[DFT (PBEsol)] Al2InPAs2 (P3m1), -1.5% [1-100] uniaxial strain: mean transverse strain = 0.407 %